DFT results

CuAl₃ [No. 12], (0 1 0) slab, 5.6-Å-thick slab by DFT (PBEsol) => E_vac − EF 4.4 eV
CrAsBr [No. 156], two-dimensional crystal, number of layers: 4 by rev-vdW-DF2 (remark: doubtful) => E_vac − EF 5.1 eV
In₂SeS [No. 156], two-dimensional crystal, 1 monolayer by r2SCAN+D3(BJ) (remark: doubtful) => electron affinity χ 4.4 eV
GeSi₅ [No. 156], (112̄0) slab, film thickness: 3.9 Å, termination: H by optB88-vdW => electron affinity χ 3.1 eV
HfZr, (11-20) film, about 8 Å thick by DFT-LDA => E_vac − EF 3.4 eV
SrCa [No. 221] by DFT (PBEsol) => volume per atom 45 Å^3/atom
HgZn₅Te₆ [No. 8] by DFT (r2SCAN) => hole effective mass (harmonic mean over directions) 0.198 m₀
YAl₄N₅ [No. 12] by DFT (PBEsol) => ΔHf -1.3 eV/atom